1. monoclinic Au8Li3 in C2/m, No. 12: GGA-PBEsol calculated Eg 0.00 eV
2. La4Y3AlO12 in P-1, +2.4% biaxial strain in the (100) plane: HSE calculated Eg 5.75 eV
3. hexagonal InS2Sc in P6_3/mmc, No. 194, -0.5% (10-10) biaxial strain: DD-r²SCANH+SOC calculated Eg 1.04 eV
4. trigonal As4Ga3In3Sb2 in P3m1, No. 156: DFT-LDA calculated Eg 0.00 eV
5. orthorhombic BaNi2Si in Pmmn, No. 59: PBEsol+DMFT calculated Eg 0.00 eV
6. orthorhombic Co6NiTi5 in Immm, No. 71: OFR2 calculated Eg 0.00 eV
7. tetragonal IrLa2O5 in I4/m, No. 87, -0.8% (100) biaxial strain: GGA-PBEsol calculated Eg 0.00 eV
8. C16H12O2 in P21: r²SCANh calculated Eg 3.60 eV
9. tetragonal Ni4S in I-42m, No. 121, in the Pd4S lattice: HSE calculated Eg 0.00 eV
10. La3Ni4Ga2 in C2/m, -0.8% biaxial strain in the (100) plane: r²SCAN calculated Eg 0.00 eV
11. orthorhombic O5Ta2 in Pnma, No. 62, in the V2O5 lattice: AM05 calculated Eg 3.15 eV; vs expt.: unstrained O5Ta2 (phase not stated): band gap 4.2 eV (300 K)
12. monoclinic S4TiW in Cm, No. 8: HSEsol calculated Eg 0.00 eV
13. orthorhombic Ge2Nb2PdPt in Pmc2_1, No. 26: r²SCAN calculated Eg 0.00 eV
14. trigonal Al5InPSb5 in P3m1, No. 156: HSE calculated Eg 0.39 eV
15. rhombohedral CaF6Si in R-3, No. 148, uniaxial [0001] strain of -1%: HSE calculated Eg 9.76 eV
16. BaTi2AlO6 in Cm: HSE calculated Eg 1.75 eV